DFT results

PBEsol on HSE06 geometries gives B on C's site next to Sc on Si's site in 4H-SiC (space group P63mc) (4H polytype, charge -1, spin 1/2, on the hexagonal site of C and the quasi-cubic site of Si, about Cs symmetry, nucleus: C with 4 Si at 1.87 to 1.89 Å, 2.97 Å from the atom with the most spin, mean of 2 alike) an isotropic HFCC for ¹³C of 6.39 MHz, a dipolar ¹³C hyperfine coupling constant T (A∥ = a$_{iso}$ + 2T) of 1.87 MHz and a Voronoi spin population of the atom of 0.016 electrons.
HSE06 predicts that a $\mathrm{C_{i}}$-$\mathrm{Al_{C}}$ pair in diamond (carbon) (charge 0, spin 1/2, about C1 symmetry, nucleus: C with 4 C at 1.33 to 1.48 Å, part of the defect, 1.33 Å from the atom with the most spin) has an isotropic HFCC for ¹³C of -23.7 MHz, a dipolar ¹³C hyperfine coupling constant T (A∥ = a$_{iso}$ + 2T) of -3.05 MHz, a Voronoi spin population of the atom of 0.006 electrons, a spin-up minus spin-down s occupation in the atom's PAW sphere of -0.003 electrons and a p contribution to the site's PAW-sphere spin magnetisation of -0.009 electrons.